compound & space group & case & functional & remark & result \\
\hline
AlGa2In3N6 & P2, no. 3 & - & r2SCAN & - & lattice parameter a 4.768 Å; lattice parameter b 4.736 Å; unit cell dimension c 7.393 Å \\
SnCu2Te3 (100) surface & Imm2, no. 44 & film thickness 4.3 Å & r²SCAN+SOC & - & ionization energy 4.66 eV \\
Ir4La8Ba (110) surface & C2/m, no. 12 & film thickness 8.2 Å & vdW-DF2 & doubtful: it includes the strain energy of another functional's geometry & E_surf 0.94 J/m^2 \\
chalcopyrite copper indium ditelluride & - & Pb_Cu, sublattice concentration 1/8 & PBEsol & doubtful & substitution energy 0.92 eV \\